| Crystal | Symmetry | Case | Theory | Remark | Largest local spin magnetic moment μ_spin [μ_B] |
|---|---|---|---|---|---|
| KLa2RuO6 | C2/m | - | hybrid DFT (HSE06) | not the ground state | 1.877 |
| WVTe4 | R3m, rhombohedral | in the unit cell of WMoTe4 | r2SCAN+rVV10 | - | 1.226 |